DFT results

HSE06-D3(BJ)//r2SCAN+rVV10 run on amorphous SiO2 with 4.1 OH/nm², 1-hexene adsorbed, 1.45 nm² supercell (remark: not checked against measurements; one patch of a glass that a learned potential made; the slab has a lower form) finished: adsorption energy for molecular (undissociated) adsorption, negative if favourable = -0.82 eV